First-principles data

[HSE] alpha-Al2O3, C_Al-N_O, charge +1, spin 1/2, about C1 symmetry, nucleus: O with 4 Al at 1.84 to 2.03 Å, 2.79 Å from the atom with the most spin (remark: this charge is never the stable one): principal component of A(¹⁷O) with the smallest absolute value = 0.13 MHz, ¹⁷O principal hyperfine coupling constant (middle by magnitude) = 0.20 MHz, largest-magnitude principal value of the ¹⁷O hyperfine tensor = -11.3 MHz, core spin-polarisation contribution to A_iso(¹⁷O) = 2.93 MHz
[HSE] monoclinic Ga2O3, O_i-O_i, charge -1, spin 1/2, about Ci symmetry, nucleus: O with 3 Ga at 1.84 to 1.96 Å, 2.52 Å from the atom with the most spin, mean of 2 alike (remark: this charge is never the stable one): principal component of A(¹⁷O) with the smallest absolute value = -4.81 MHz, ¹⁷O principal hyperfine coupling constant (middle by magnitude) = -5.04 MHz, largest-magnitude principal value of the ¹⁷O hyperfine tensor = -14.0 MHz, core spin-polarisation contribution to A_iso(¹⁷O) = 2.00 MHz